Calculated properties

PET-OMAD-S (machine-learned potential) run on BiZrSc (I4/mmm) finished: volume per atom = 23.4 Å³/atom
MN15-L run on IrAgCs₂Cl₆ (Fm3̄m) finished: computed E_g^dir = 1.604 eV
DFT (PBEsol) run on BiAlTe (Cmc2₁), lattice fixed to that of AlBiSe finished: computed band gap = 0.00 eV
MS0 run on Ba2CoAgN (P4/mmm) finished: E_form = -0.30 eV per atom
MACE-MPA-0+D3(BJ) (machine-learned potential) run on Ti₄Pb₃SrO₁₂ (Amm2) finished: B_0 = 107 GPa
AM05 run on BiLa₂As (P4/mmm), at 1.5 gigapascals finished: volume per atom = 31.3 Å³/atom
GLLB-SC run on GeH₃Cl (Cmc2₁) (remark: doubtful) finished: hole effective mass (harmonic mean over directions) = 1.827 m_e
hybrid DFT (HSE06) run on ZrTi₂Se₅Te (P3m1) (remark: doubtful: it includes the strain energy of another functional's geometry) finished: E_form = -1.29 eV per atom
DFT (r2SCAN) run on Mg2NbN3 (Cmce) finished: effective mass of electrons = 0.82 m_e
DFT (r2SCAN) run on FeAcLiH₆ (P3m1) finished: effective mass of electrons = 0.97 m_e
DFT (r2SCAN) run on Mo₃Ru₂Nb₄ (P3̄m1) finished: density = 9.823 g/cm3, mean NN distance = 2.744 Å, unit-cell parameter a = 4.500 Å, c = 8.307 Å, mean distance d_avg of the 8 nearest atoms from the Ru site = 2.754 Å
hybrid DFT (HSE06) run on Zn₆Ba₅ (P6̄m2) finished: computed band gap = 0.00 eV
v2-sregTM run on Na₃AsS₄ (I4̄3m) finished: hole effective mass (harmonic mean over directions) = 1.053 m_e
DFT (r2SCAN) run on Ni₂Cu₂LiLa (P3̄m1), +1% biaxial strain parallel to (101̄0) finished: c = 6.707 Å, density = 6.818 g/cm3, mean NN distance = 2.502 Å, minimum first-shell distance around La = 2.978 Å, longest La bond length in the first coordination shell = 3.354 Å, strain perpendicular to the (101̄0) plane = -1.036 %
DFT (PBEsol) run on Sn₂HgNa₆ (C2/m) finished: DOS within ~0.2 eV of E_F = 0.169 states/eV per atom
DFT (PBEsol) run on Bi₂Sr₂O₂Se₃ (C2/m), ε_biax = +3% in the (001) plane, all other strains zero finished: strain energy = 12.79 meV atom⁻¹, average in-plane stress (tensile positive) = 2.687 GPa